Computed values

Calculations on Mg₅PtRh₄ in P4/mmm with DFT-r2SCAN yield a unit-cell parameter a of 3.101 Å, a cell parameter along the c axis of 15.45 Å, a mass density of 8.139 g cm⁻³, an average nearest-neighbor distance ⟨dNN⟩ of 2.676 Å and a minimum interatomic distance of 2.667 Å. With DFT-PBEsol, we obtain for a neutral interstitial H atom in Ba₂Mg₃Zn in R3̄m (vs. pure elements, 24 atoms/cell) an E_form of -0.4 eV.